compound; space group; case; functional; remark; result
dissociation of adsorbed AlBr₂I into AlBr₂* and I* on Al-terminated Al₃Ti(110); -; -; rev-vdW-DF2; this method puts whole depositions too far uphill; reaction energy (each species adsorbed separately) 0.00 eV
polar orthorhombic (Pca21) ZrO2 with Lu on 6.25% of the cation sites and Ta on 6.25% of the cation sites; -; stress-free, one quasi-random Zr28Lu2Ta2O64 cell, single domain, axis 1 the long one and 3 along the polarization as counted from fluorite; DFT (LDA); not checked against measurements; "elastic constant C11 398 GPa; elastic constant C22 390 GPa; elastic constant C33 370 GPa; elastic constant C23 133 GPa; elastic constant C13 128 GPa; elastic constant C12 164 GPa"
single Cu atom on freestanding monolayer 1H-MoSe₂ with an O_Se substitutional defect in the upper face; -; at its adsorption site for approach from above, sheet supercell of 81 atoms; r2SCAN+rVV10; -; "highest filled level relative to the vacuum (on the atom's side) -4.35 eV; lowest empty level relative to the vacuum (on the atom's side) -4.06 eV"
free-standing (110) slab of monoclinic (P21/c) ZrO₂ with 8 cation layers; -; 2 F in place of one O, substitution density 1 per 39 Å² on each surface; r2SCAN+rVV10; not checked against measurements; "effective coordination number in cation layer 1 (counted from the surface, mean of both faces) 5.8; effective coordination number in cation layer 2 (counted from the surface, mean of both faces) 6.75; effective coordination number in cation layer 3 (counted from the surface, mean of both faces) 6.7; effective coordination number in cation layer 4 (counted from the surface, mean of both faces) 6.7"
Cu₂Ge₂Sr; #139; structure optimized with r2SCAN; r2SCAN + Boltzmann transport with a constant relaxation time; this method missed its lab check on Hall coefficients for a constant mean free path; "ordinary weak-field Hall coefficient at 295 K (negative if electron-like) (field along a) 1.48 ×10⁻¹⁰ m³/C; ordinary weak-field Hall coefficient at 295 K (negative if electron-like) (field along c) -0.259 ×10⁻¹⁰ m³/C; ordinary weak-field Hall coefficient at 295 K (negative if electron-like) (averaged over directions) 0.901 ×10⁻¹⁰ m³/C"
the gas-phase ion-pair formation e⁻ + MoOCl2 → MoCl2⁺ + O⁻ + e⁻; -; -; r2SCAN-D4//ωB97X-D3(BJ); not checked against measurements; thermochemical threshold energy at 0 K 13.81 eV
ionizing electron–TaO(OH) collision in the gas phase that yields the TaO cation, a neutral OH fragment and 2 free electrons; -; -; ωB97M-V//ωB97X-D3(BJ); "not checked against measurements; spin-contaminated"; thermochemical threshold energy at 0 K 13.07 eV
the aqueous cleavage of the Si-N bond of Si(NHSiH3)(OSiH3)(OH)-NHSiH3 (a cluster model of silicon oxynitride) by acid hydrolysis with H3O⁺; -; 3 further explicit waters, etchant at 1 mol/L, a second alternative to the lowest path found, associative path; ωB97M-V/C-PCM//B3LYP-D4; "this method missed its lab check; ωB97M-V's Si-N barriers are far below those from measured etch rates"; Gibbs energy barrier at 25 °C (largest rise from the reactants or any minimum reached first) 53.6 kJ/mol